* MgZrTeO6 [P312], +3% biaxial strain in the (11-20) plane: r2SCAN (remark: without LO-TO splitting) maximum zone-center phonon frequency (no LO-TO splitting) 668 1/cm
* Ta2P [P-62m]: PET-OMat-S (machine-learned potential) Voigt–Reuss–Hill shear modulus 90.02 GPa, Young's modulus (Voigt–Reuss–Hill average) 236.5 GPa, single-crystal elastic constant C11 317.8 GPa, single-crystal elastic constant C12 152.7 GPa, single-crystal elastic constant C13 168.9 GPa, single-crystal elastic constant C33 289.8 GPa
* orthorhombic LaYO3 [Pnma], at 6 GPa: r2SCAN+D3(BJ)-ATM static dielectric constant 32.7; vs lab value: LaYO3 (Pnma): static permittivity = 29 (film, La2O3 and Y2O3 combined 1:1)
* Sc2AlN3 [P2/m]: optPBE-vdW directionally averaged hole effective mass (harmonic mean) 0.330 m₀
* Al<sub>2</sub>Se<sub>3</sub> [Imm2, no. 44]: r2SCAN computed smallest valence-to-conduction band gap at the same k-point 2.006 eV; vs lab value: Al2Se3 (wurtzite, P63mc): band gap = 3.1 eV (298 K)
* MgSe [R3m, no. 160], -1.6% [1-100] uniaxial strain: HSE06 computed band-gap energy 3.66 eV; vs lab value: unstrained MgSe (zinc blende, F-43m): band gap = 4.05 eV (300 K)
* In<sub>2</sub>B<sub>3</sub>As<sub>3</sub>Sb<sub>2</sub> [Imm2, no. 44], at 16 GPa: mBEEF mean density of states in a window of roughly ±0.2 eV centred on E<sub>F</sub> 0.332 states/eV per atom
* Al4GaSb4As [Imm2]: HSE06 effective mass of electrons 0.14 m₀
* HfPd<sub>5</sub> [Cmmm, no. 65]: PBEsol E<sub>form</sub> -0.64 eV/atom
* Ca<sub>2</sub>Rh<sub>6</sub>GaSnGe<sub>2</sub> [P-6m2, no. 187]: rev-vdW-DF2 (remark: doubtful: the cell and its end members may not have kept one structure) formation energy referenced to the P-6m2 phases of CaRh<sub>3</sub>GaGe and CaRh<sub>3</sub>SnGe 8.078 meV/atom
* Ta<sub>2</sub>WSiC<sub>4</sub> [P3m1, no. 156], -1.6% isotropic strain within the (0001) plane: r2SCAN V/N 12.6 A^3/atom
* InRhPdZn [F-43m, no. 216]: PBEsol mean density of states in a window of roughly ±0.2 eV centred on E<sub>F</sub> 0.491 states/eV per atom, mean carrier speed at the Fermi energy 5.334 10⁵ m/s
* CsGeSbI6 [P312], at 2 GPa: MACE-MPA-0 (machine-learned potential) (remark: without LO-TO splitting) maximum zone-center phonon frequency (no LO-TO splitting) 168 1/cm
* BaCa [Fd-3m, no. 227], constrained to the BaSr lattice: LDA mean density of states in a window of roughly ±0.2 eV centred on E<sub>F</sub> 1.497 states/eV per atom
* SrCaAg<sub>2</sub> [P4/mmm, no. 123]: optB88-vdW E<sub>form</sub> -0.35 eV/atom
* TaRuNiCu [Pmmm], -0.8% biaxial strain in the (001) plane: LDA V/N 12.7 A^3/atom
* NbWAl [I4mm, no. 107]: SOGGA ab-plane ρ × λ 19.66 10⁻¹⁶ Ω m², ρλ along the c-axis 13.43 10⁻¹⁶ Ω m²
* BaSrW2O8 [I-4m2]: HSE06+BSE ground-state direct-exciton binding energy 2.098 eV, lowest dipole-allowed exciton energy 4.420 eV, n at 589 nm including e–h interaction 1.832
* La<sub>2</sub>HfZrO<sub>7</sub> [Cm, no. 8]: HSE06 computed band-gap energy 5.66 eV
* Cs<sub>2</sub>SeCl<sub>4</sub>Br<sub>2</sub> [I4/mmm, no. 139]: HISS effective mass of electrons 0.59 m₀
* LiPbSb [F-43m, no. 216]: LDA computed band-gap energy 0.00 eV
* CaP<sub>2</sub>O<sub>6</sub> [C2/m, no. 12]: LDA directionally averaged hole effective mass (harmonic mean) 1.982 m₀
* Au<sub>2</sub>ZrAl [P4/mmm, no. 123], constrained to the Au<sub>2</sub>AgAl lattice: r2SCAN+D3(BJ) (remark: doubtful) mean density of states in a window of roughly ±0.2 eV centred on E<sub>F</sub> 0.601 states/eV per atom, mean carrier speed at the Fermi energy 5.671 10⁵ m/s
* Pt<sub>5</sub>SiAs [P4/mmm, no. 123], constrained to the Ni<sub>5</sub>SiAs lattice: PBEsol computed band-gap energy 0.00 eV